Computed values

When magnesium zinc chloride (MgZnCl₄) (P2/m) is calculated with PBE+D3(BJ), the mean distance from the Zn site to its 6 nearest neighbours is 2.476 Å.